compound	symmetry	theory	remark	result
VNi5	C2/m	SevenNet-0 (machine-learned potential)	-	VRH shear modulus G 58.69 GPa; Young's modulus (Voigt–Reuss–Hill average) 159.1 GPa; Voigt-Reuss-Hill Poisson ratio ν_VRH 0.356; longitudinal sound speed in the polycrystalline material 5.483 km s⁻¹; transverse wave speed cT in a polycrystalline solid 2.595 km s⁻¹; Debye characteristic temperature from elastic data 391.6 K
Br3ClCsH2Rb	#5	DFT-PBEsol	-	VRH shear modulus G 5.21 GPa; Young's modulus (Voigt–Reuss–Hill average) 13.61 GPa; maximum phonon frequency at Γ (simulation cell) 1262 cm^-1; mixing enthalpy with respect to I422 CsRbH2Cl4 and I422 CsRbH2Br4 -0.080 meV per atom; Voigt-Reuss-Hill Poisson ratio ν_VRH 0.305; longitudinal sound speed in the polycrystalline material 2.366 km s⁻¹
Ru6NiCu2Al5	P4mm	PET-OMat-S (machine-learned potential)	-	VRH shear modulus G 84.09 GPa; Young's modulus (Voigt–Reuss–Hill average) 219.8 GPa; elastic stiffness coefficient c11 248.5 GPa; elastic stiffness coefficient c12 163.3 GPa; elastic stiffness coefficient c13 156.2 GPa; elastic stiffness coefficient c33 257.0 GPa
Ag2AsPRb4	#38	MACE-MPA-0 (machine-learned potential)	-	VRH shear modulus G 8.96 GPa; Young's modulus (Voigt–Reuss–Hill average) 23.32 GPa; maximum phonon frequency at Γ (simulation cell) 276.0 cm^-1; Voigt-Reuss-Hill Poisson ratio ν_VRH 0.301; longitudinal sound speed in the polycrystalline material 2.747 km s⁻¹; transverse wave speed cT in a polycrystalline solid 1.465 km s⁻¹
Mg2Pb2TeSSe2	P-1	SevenNet-l3i5 (machine-learned potential)	-	VRH shear modulus G 20.91 GPa; Young's modulus (Voigt–Reuss–Hill average) 54.33 GPa; maximum phonon frequency at Γ (simulation cell) 235.8 cm^-1; mixing enthalpy with respect to C2/m MgPbSSe and C2/m MgPbTeSe 19.56 meV per atom; Voigt-Reuss-Hill Poisson ratio ν_VRH 0.299; longitudinal sound speed in the polycrystalline material 3.432 km s⁻¹
AsBi2Te	#166	PET-OMat-S (machine-learned potential)	-	VRH shear modulus G 12.42 GPa; Young's modulus (Voigt–Reuss–Hill average) 34.62 GPa; elastic stiffness coefficient c11 79.30 GPa; elastic stiffness coefficient c12 56.88 GPa; elastic stiffness coefficient c13 46.03 GPa; elastic stiffness coefficient c33 54.15 GPa
Ru4CuAl5	P4/m	SevenNet-0 (machine-learned potential)	-	VRH shear modulus G 52.30 GPa; Young's modulus (Voigt–Reuss–Hill average) 141.7 GPa; elastic stiffness coefficient c11 222.0 GPa; elastic stiffness coefficient c12 127.1 GPa; elastic stiffness coefficient c13 129.8 GPa; elastic stiffness coefficient c33 240.7 GPa
BiMnSbSc3Zr3	#174	MACE-MPA-0 (machine-learned potential)	-	VRH shear modulus G 37.08 GPa; Young's modulus (Voigt–Reuss–Hill average) 92.93 GPa; maximum phonon frequency at Γ (simulation cell) 193.5 cm^-1; mixing enthalpy with respect to P-62m Sc3Zr3MnSb2 and P-62m Sc3Zr3MnBi2 3.327 meV per atom; Voigt-Reuss-Hill Poisson ratio ν_VRH 0.253; longitudinal sound speed in the polycrystalline material 4.149 km s⁻¹
Ag2HgSeSiTe3	#8	DFT-PBEsol	-	VRH shear modulus G 12.63 GPa; Young's modulus (Voigt–Reuss–Hill average) 34.39 GPa; Voigt-Reuss-Hill Poisson ratio ν_VRH 0.362; longitudinal sound speed in the polycrystalline material 2.999 km s⁻¹; transverse wave speed cT in a polycrystalline solid 1.395 km s⁻¹; Debye characteristic temperature from elastic data 152.2 K
Ba4Ge7Si	#146	PET-OMAD-S (machine-learned potential)	-	VRH shear modulus G 30.25 GPa; Young's modulus (Voigt–Reuss–Hill average) 74.40 GPa; maximum phonon frequency at Γ (simulation cell) 308.8 cm^-1; mixing enthalpy with respect to P4332 BaSi2 and P4332 BaGe2 1.515 meV per atom; Voigt-Reuss-Hill Poisson ratio ν_VRH 0.230; longitudinal sound speed in the polycrystalline material 3.925 km s⁻¹
Be4Fe3RuSi4	#44	SevenNet-0 (machine-learned potential)	-	VRH shear modulus G 67.93 GPa; Young's modulus (Voigt–Reuss–Hill average) 182.8 GPa; maximum phonon frequency at Γ (simulation cell) 510.2 cm^-1; mixing enthalpy with respect to I4mm BeRuSi and I4mm BeFeSi 51.14 meV per atom; Voigt-Reuss-Hill Poisson ratio ν_VRH 0.346; longitudinal sound speed in the polycrystalline material 7.163 km s⁻¹
BaIr4Sr3Ta4	#107	PET-MAD-S 1.6 (machine-learned potential)	-	VRH shear modulus G 31.52 GPa; Young's modulus (Voigt–Reuss–Hill average) 79.42 GPa; maximum phonon frequency at Γ (simulation cell) 219.2 cm^-1; mixing enthalpy with respect to P4/nmm SrTaIr and P4/nmm BaTaIr 6.954 meV per atom; Voigt-Reuss-Hill Poisson ratio ν_VRH 0.260; longitudinal sound speed in the polycrystalline material 3.125 km s⁻¹
Po3Se	#229	WC	doubtful: the k-mesh, or the interpolation on it, may be too coarse	VRH shear modulus G 10.10 GPa; Young's modulus (Voigt–Reuss–Hill average) 28.59 GPa
Br3K2Tl	#71	DFT-PBEsol	-	VRH shear modulus G 7.77 GPa; Young's modulus (Voigt–Reuss–Hill average) 20.26 GPa; Voigt-Reuss-Hill Poisson ratio ν_VRH 0.304; longitudinal sound speed in the polycrystalline material 2.594 km s⁻¹; transverse wave speed cT in a polycrystalline solid 1.376 km s⁻¹
Rh6ScZr5	#65	MACE-MPA-0 (machine-learned potential)	-	VRH shear modulus G 32.67 GPa; Young's modulus (Voigt–Reuss–Hill average) 91.48 GPa; Voigt-Reuss-Hill Poisson ratio ν_VRH 0.400; longitudinal sound speed in the polycrystalline material 4.757 km s⁻¹; transverse wave speed cT in a polycrystalline solid 1.940 km s⁻¹; Debye characteristic temperature from elastic data 250.3 K
CoHfRuSc	#99	MACE-MPA-0 (machine-learned potential)	-	VRH shear modulus G 72.27 GPa; Young's modulus (Voigt–Reuss–Hill average) 185.8 GPa; elastic stiffness coefficient c11 289.8 GPa; elastic stiffness coefficient c12 81.07 GPa; elastic stiffness coefficient c13 76.25 GPa; elastic stiffness coefficient c33 255.0 GPa
Mg3RuSc4	#123	PET-OMat-S (machine-learned potential)	-	VRH shear modulus G 31.00 GPa; Young's modulus (Voigt–Reuss–Hill average) 78.77 GPa; elastic stiffness coefficient c11 120.6 GPa; elastic stiffness coefficient c12 23.56 GPa; elastic stiffness coefficient c13 45.21 GPa; elastic stiffness coefficient c33 61.53 GPa
AgPd2Pt8	#12	EAM (force field)	-	VRH shear modulus G 64.77 GPa; Young's modulus (Voigt–Reuss–Hill average) 180.1 GPa; maximum phonon frequency at Γ (simulation cell) 184.7 cm^-1; Voigt-Reuss-Hill Poisson ratio ν_VRH 0.390; longitudinal sound speed in the polycrystalline material 4.352 km s⁻¹; transverse wave speed cT in a polycrystalline solid 1.846 km s⁻¹
S3SeSnZn2	#8	PET-MAD-S 1.6 (machine-learned potential)	-	VRH shear modulus G 26.25 GPa; Young's modulus (Voigt–Reuss–Hill average) 66.48 GPa; maximum phonon frequency at Γ (simulation cell) 328.0 cm^-1; mixing enthalpy with respect to P-42m Zn2SnSe4 and P-42m Zn2SnS4 2.173 meV per atom; Voigt-Reuss-Hill Poisson ratio ν_VRH 0.266; longitudinal sound speed in the polycrystalline material 4.352 km s⁻¹
AuRbS2	#127	DFT-PBEsol	-	VRH shear modulus G 13.09 GPa; Young's modulus (Voigt–Reuss–Hill average) 33.68 GPa; elastic stiffness coefficient c11 35.11 GPa; elastic stiffness coefficient c12 14.42 GPa; elastic stiffness coefficient c13 13.28 GPa; elastic stiffness coefficient c33 109.6 GPa
YPtGa4	Cmcm	PET-MAD-S 1.6 (machine-learned potential)	-	VRH shear modulus G 39.95 GPa; Young's modulus (Voigt–Reuss–Hill average) 104.5 GPa; Voigt-Reuss-Hill Poisson ratio ν_VRH 0.308; longitudinal sound speed in the polycrystalline material 4.097 km s⁻¹; transverse wave speed cT in a polycrystalline solid 2.157 km s⁻¹; Debye characteristic temperature from elastic data 273.3 K
In2Te5(I)	#9	rVV10	-	VRH shear modulus G 9.07 GPa; Young's modulus (Voigt–Reuss–Hill average) 23.78 GPa; Voigt-Reuss-Hill Poisson ratio ν_VRH 0.310
MgRhZr	#62	PET-MAD-S 1.6 (machine-learned potential)	-	VRH shear modulus G 45.99 GPa; Young's modulus (Voigt–Reuss–Hill average) 122.4 GPa; Voigt-Reuss-Hill Poisson ratio ν_VRH 0.331; longitudinal sound speed in the polycrystalline material 5.199 km s⁻¹; transverse wave speed cT in a polycrystalline solid 2.616 km s⁻¹; Debye characteristic temperature from elastic data 333.3 K
AuCuHf8Ni6	#8	PET-OMat-S (machine-learned potential)	-	VRH shear modulus G 44.17 GPa; Young's modulus (Voigt–Reuss–Hill average) 120.3 GPa; maximum phonon frequency at Γ (simulation cell) 221.0 cm^-1; mixing enthalpy with respect to Pm Hf4Ni3Au and Pm Hf4Ni3Cu -0.072 meV per atom; Voigt-Reuss-Hill Poisson ratio ν_VRH 0.362; longitudinal sound speed in the polycrystalline material 4.021 km s⁻¹